## Zr6TiBi2 (P-62m, No. 189), hafnium replacing zirconium (Hf_Zr) (14-fold site), 8.33% Hf doping
DFT (PBEsol) results
density of states N(E) averaged over approximately EF ± 0.4 eV: 0.809 states/eV per atom

## W3Ag (Pm-3m, No. 221), neutral vacant tungsten site (Vac_W), supercell of 32 atoms
OFR2 results
density of states N(E) averaged over approximately EF ± 0.4 eV: 0.641 states/eV per atom